| Formula | Symmetry | Method | Result |
|---|---|---|---|
| Pa3Ru2RhSn3 | P-62m | r²SCAN | current spin polarization P (majority minus minority) 1 %; ωp,min over all directions 1.43 eV; ħω_p (largest principal component) 2.56 eV; product of bulk resistivity and electron mean free path 32.5 10⁻¹⁶ Ω m²; resistivity times electron mean free path along the axis where the product is smallest 17.3 10⁻¹⁶ Ω m²; (ρλ)_max (worst axis) 57.8 10⁻¹⁶ Ω m² |
| In3AsS2 | Immm | r²SCAN | current spin polarization P (majority minus minority) 0.00 %; ωp,min over all directions 4.40 eV; ħω_p (largest principal component) 6.38 eV; product of bulk resistivity and electron mean free path 17.9 10⁻¹⁶ Ω m²; resistivity times electron mean free path along the axis where the product is smallest 12.2 10⁻¹⁶ Ω m²; (ρλ)_max (worst axis) 25.0 10⁻¹⁶ Ω m² |
| Ba3O | P63/mcm | r²SCAN+rVV10 | current spin polarization P (majority minus minority) 17 %; vF (rms) 3.07 10⁵ m/s; ωp,min over all directions 1.99 eV; product of bulk resistivity and electron mean free path 31.8 10⁻¹⁶ Ω m²; resistivity times electron mean free path along the axis where the product is smallest 23.4 10⁻¹⁶ Ω m²; (ρλ)_max (worst axis) 38.7 10⁻¹⁶ Ω m² |
| TlIn2Pb | P4/mmm | r²SCAN+rVV10 | current spin polarization P (majority minus minority) 0.00 %; vF (rms) 13.21 10⁵ m/s; ωp,min over all directions 8.17 eV; product of bulk resistivity and electron mean free path 10.1 10⁻¹⁶ Ω m²; resistivity times electron mean free path along the axis where the product is smallest 9.8 10⁻¹⁶ Ω m²; (ρλ)_max (worst axis) 10.2 10⁻¹⁶ Ω m² |
| Bi3Se4 | R-3m | r²SCAN+D4 | current spin polarization P (majority minus minority) 0.00 %; vF (rms) 5.23 10⁵ m/s; Drude plasma frequency for E ∥ a 3.51 eV; plasma frequency ωp along b 3.51 eV; plasma frequency for light polarized along c 1.64 eV; ωp,min over all directions 1.64 eV |
| Ca2AlGeO6 | Fm-3m | r²SCAN+rVV10 | current spin polarization P (majority minus minority) 0.00 %; vF (rms) 2.65 10⁵ m/s; ωp,min over all directions 2.59 eV; product of bulk resistivity and electron mean free path 19.5 10⁻¹⁶ Ω m²; resistivity times electron mean free path along the axis where the product is smallest 19.5 10⁻¹⁶ Ω m²; (ρλ)_max (worst axis) 19.5 10⁻¹⁶ Ω m² |
| Ta3B2 | P4/mbm | r²SCAN | current spin polarization P (majority minus minority) 0.00 %; ωp,min over all directions 4.32 eV; ħω_p (largest principal component) 5.50 eV; product of bulk resistivity and electron mean free path 15.3 10⁻¹⁶ Ω m²; resistivity times electron mean free path along the axis where the product is smallest 11.7 10⁻¹⁶ Ω m²; (ρλ)_max (worst axis) 18.0 10⁻¹⁶ Ω m² |
| Tl2Sb3AsO12 | P312 | r²SCAN+rVV10 | current spin polarization P (majority minus minority) 0.00 %; vF (rms) 3.56 10⁵ m/s; ωp,min over all directions 2.25 eV; product of bulk resistivity and electron mean free path 29.4 10⁻¹⁶ Ω m²; resistivity times electron mean free path along the axis where the product is smallest 21.6 10⁻¹⁶ Ω m²; (ρλ)_max (worst axis) 35.8 10⁻¹⁶ Ω m² |
| Hg2TlBi2 | I4/mmm | r²SCAN+rVV10 | current spin polarization P (majority minus minority) 0.00 %; vF (rms) 9.55 10⁵ m/s; ωp,min over all directions 3.83 eV; product of bulk resistivity and electron mean free path 13.5 10⁻¹⁶ Ω m²; resistivity times electron mean free path along the axis where the product is smallest 10.7 10⁻¹⁶ Ω m²; (ρλ)_max (worst axis) 29.1 10⁻¹⁶ Ω m² |
| PbBi3 | Im-3m | r²SCAN+rVV10 | current spin polarization P (majority minus minority) 0.00 %; vF (rms) 13.50 10⁵ m/s; ωp,min over all directions 7.83 eV; product of bulk resistivity and electron mean free path 11.6 10⁻¹⁶ Ω m²; resistivity times electron mean free path along the axis where the product is smallest 11.6 10⁻¹⁶ Ω m²; (ρλ)_max (worst axis) 11.6 10⁻¹⁶ Ω m² |
| HfZr5N5 | C2/m | r²SCAN | current spin polarization P (majority minus minority) 0.00 %; ωp,min over all directions 3.29 eV; ħω_p (largest principal component) 4.74 eV; product of bulk resistivity and electron mean free path 14.9 10⁻¹⁶ Ω m²; resistivity times electron mean free path along the axis where the product is smallest 12.6 10⁻¹⁶ Ω m²; (ρλ)_max (worst axis) 21.5 10⁻¹⁶ Ω m² |
| Cu4Ga5Al | P-3m1 | r²SCAN | current spin polarization P (majority minus minority) 0.00 %; ωp,min over all directions 7.05 eV; ħω_p (largest principal component) 7.28 eV; product of bulk resistivity and electron mean free path 9.6 10⁻¹⁶ Ω m²; resistivity times electron mean free path along the axis where the product is smallest 9.5 10⁻¹⁶ Ω m²; (ρλ)_max (worst axis) 9.8 10⁻¹⁶ Ω m² |